r2SCANh gives orthorhombic Nd2TiO5 an electronic permittivity of 3.97, a lowest optical vibration at Γ of 65 cm⁻¹ and a highest vibration at Γ, with the longitudinal shift of 885 cm⁻¹.